Simulation summary

| Compound | Space group | Functional | Voigt–Reuss–Hill shear modulus [GPa] | VRH Young's modulus [GPa] | C11 [GPa] | C12 [GPa] | C13 [GPa] |
|---|---|---|---|---|---|---|---|
| NaAgPtCl6 | P312 | GGA-PBEsol | 4.80 | 13.30 | 36.73 | 25.04 | 10.59 |